r2SCAN gives Sc3Pd2Au2 [C2/m] a N(E_F) including spin-orbit coupling of 0.66 per eV per atom.

r2SCAN+U predicts that NiSnTeO6 [P-31c] has a B_0 of 145 GPa.

HSE06 gives AsSO5 [P-1] a calculated VBM–CBM gap of 3.03 eV.

HSE06 predicts that Al(OH)2I·2H2O [C2/c] has a calculated VBM–CBM gap of 5.53 eV.